At the ωB97M-V//ωB97X-D3(BJ) level, dissociative electron attachment to gas-phase GaCl(NH2) forming NH2⁻ and GaCl (remark: not checked against measurements) shows a thermochemical threshold at 0 K of 0.62 eV.
At the transition-state theory on rev-vdW-DF2//r2SCAN+rVV10 level, the reaction [C5H8N2]H* + RuO4 → [C5H8N2]ORuO2(OH)* at a full inhibitor layer of 1,3-dimethylimidazol-2-ylidene (bound by IMe + H* → C5H9N2*; 0.7 per nm²) on amorphous SiO2 surface with an OH density of 4.1 nm⁻² (at a gas pressure of 10 Pa, in a 1.45 nm² simulation cell) (remark: not checked against measurements; one patch of a glass that a learned potential made; the slab has a lower form; with estimated vibrations) shows a log10 of the net turnover frequency in s⁻¹ at 150 °C, neglecting competing reactions of -6.7, a log10 of the net turnover frequency in s⁻¹ at 250 °C, neglecting competing reactions of -5.4 and a log10 of the net turnover frequency in s⁻¹ at 350 °C, neglecting competing reactions of -4.5.
At the r2SCAN+rVV10 level, a free-standing (0001) film of 2 cation layers cut from wurtzite (P63mc) GaN (2×2 cell, with 1 × (N³⁻ added on the positive face and N³⁻ taken off on the negative face) per 35 Å² cell, faces named by its polarization as cut) (remark: not checked against measurements; the film left that phase as it relaxed, and what it became depends on the search; the phase may yet survive in DFT) shows a slab energy in excess of the bulk crystal divided by the total area of both surfaces of 2.574 J/m^2, an energy relative to bulk wurtzite (P63mc) of 1411.1 meV per cation and an E_vac at the face with positive polarisation charge referenced to E_vac at the face with negative polarisation charge of -0.43 eV.
According to a collision-limit estimate on r2SCAN-D4//PBE0-D3(BJ) with Lindemann falloff, the gas-phase reaction Al(CH3)ClF → Al(CH3)Cl + F (remark: not checked against measurements) has an upper bound on the rate constant as log10(k/s⁻¹), 300 °C, 100 Pa N2 of -41.6.
According to r2SCAN-D4//ωB97X-D3(BJ), the gas-phase dissociative electron attachment e⁻ + MoCl3(NEt2) → MoCl2(NEt2) + Cl⁻ (remark: not checked against measurements) has a thermochemical threshold at 0 K of 0.04 eV.
According to PBE0-D3(BJ), the gas-phase reaction Ge(NEtMe)4 + NH3 → Ge(NH2)(NEtMe)3 + HNEtMe (remark: not checked against measurements; the barrier from the reactants' complex may be much higher) has a ΔH‡ (298 K), one step, relative to separated reactants of 123.5 kJ mol⁻¹ and an entropy of the transition state relative to the separated reactants at 298 K and 1 bar, single step of -152 J/(mol K).
At the r2SCAN level, an O atom (bonded to 3 In and 1 Zn; 2.81 Å from the defect) at an O vacancy (charge 0; the missing O was bonded to 2 In and 1 Zn; nearest metals Zn at 1.7 Å, In at 1.9 Å, In at 2.1 Å, In at 3.3 Å and Zn at 3.5 Å) in non-crystalline In–Ga–Zn oxide with [In]:[Ga]:[Zn] = 2:1:3 (remark: such values missed their lab check; a learned potential made the glass; it may ionize in a larger cell) shows a ¹⁷O QCC (C_Q) of -0.95 MHz and a quadrupolar asymmetry parameter η_Q of 0.71.
At the CCSD(T)//ωB97X-D3(BJ) level, gaseous CH2=CHCN (name: acrylonitrile) shows a vertical IE of 11.16 eV and an adiabatic ionization potential of 10.88 eV.
At the r2SCAN+rVV10 level, an unsupported 6-cation-layer (001) slab cleaved from ferroelectric o-ZrO2 (Pca21) (polar axis [001], 1×2 slab with 2 OH⁻ added to the positively poled face and 2 H⁺ to the negatively poled face, 1 Zr replaced by Sr and 1 O removed per 53 Å² cell, Sr in the outermost cation layer of the negatively poled face) (remark: not checked against measurements; sensitive to the arrangement of H) shows an E_vac offset change vs. undoped film (P+ face minus P− face) of -0.76 eV.
According to binary-encounter-Bethe (BEB) theory on Hartree-Fock orbitals with an ωB97M-V threshold, gaseous FeOBr2 (name: dibromooxoiron) (remark: not checked against measurements; its ionization threshold is unsure; Hartree-Fock's electronic state may differ from DFT's) has a total EI cross section (100 eV) of 10.8 Å², a total EI cross section (200 eV) of 8.64 Å², a total EI cross section (500 eV) of 5.18 Å² and a total EI cross section (1000 eV) of 3.18 Å².
At the PBE0-D3(BJ) level, gaseous GeH2(PMe3) shows a dipole moment of the molecule, μ of 5.22 D, a HOMO level of -5.64 eV, a calculated E_LUMO − E_HOMO of 5.15 eV, a ZPVE of 335.4 kJ mol⁻¹, a S° at T = 298 K of 396 J/(mol K) and a harmonic frequency of the mode with the highest IR intensity of 1863 cm⁻¹.
At the TASK level, a V_O defect in the vicinity of the interface between Al2O3 and the As-terminated (001) surface of In0.5Ga0.5As (4.1 Å into the amorphous Al2O3 from interface 1, the upper As-terminated (001) face of In0.5Ga0.5As against Al2O3, at a site bonded to 3 Al) (remark: one site in one model; shallow levels aren't counted) shows a stable charge from the valence band maximum to the conduction band minimum of In0.5Ga0.5As of 0.00 e.